Calculated properties

When a hexagonal SbSi3N3(10-10) slab in P6_3mc is calculated with DD-RSH-CAM, as a correction to r²SCAN, the ionisation energy of the most stable surface (DD-RSH-CAM) is 5.86 eV and the depth of the DD-RSH-CAM conduction band minimum below the vacuum level is 3.14 eV.
When a monoclinic AlBaGeN3(010) slab in Cc is calculated with DD-RSH-CAM, as a correction to r²SCAN, the ionisation energy of the most stable surface (DD-RSH-CAM) is 5.09 eV and the depth of the DD-RSH-CAM conduction band minimum below the vacuum level is 0.44 eV.
We ran DD-RSH-CAM, as a correction to r²SCAN+rVV10 on the (0001) surface of Mg11Al2O2(NH)2(CN2)9Cl2 in P-3m1 (remark: the crystal distorts in a learned potential) and found that its ionisation energy of the most stable surface (DD-RSH-CAM) is 2.40 eV and its depth of the DD-RSH-CAM conduction band minimum below the vacuum level is 0.11 eV.
We ran DD-RSH-CAM, as a correction to r²SCAN on an orthorhombic Pb2Cs2O3(100) slab in Pnma and found that its ionisation energy of the most stable surface (DD-RSH-CAM) is 4.67 eV and its depth of the DD-RSH-CAM conduction band minimum below the vacuum level is 0.06 eV.
When a trigonal Ge3Si3AsN7(10-10) slab in P31c is calculated with DD-RSH-CAM, as a correction to r²SCAN, the ionisation energy of the most stable surface (DD-RSH-CAM) is 6.43 eV and the depth of the DD-RSH-CAM conduction band minimum below the vacuum level is 1.99 eV.
When the (100) face of monoclinic aluminium sulphide (Al2S3) in C2/m is calculated with DD-RSH-CAM, as a correction to r²SCAN, the ionisation energy of the most stable surface (DD-RSH-CAM) is 7.10 eV and the depth of the DD-RSH-CAM conduction band minimum below the vacuum level is 3.97 eV.
We ran DD-RSH-CAM, as a correction to r²SCAN on a rhombohedral K9Rb3SiTe3F10(11-20) slab in R32 and found that its ionisation energy of the most stable surface (DD-RSH-CAM) is 3.68 eV and its depth of the DD-RSH-CAM conduction band minimum below the vacuum level is -1.13 eV.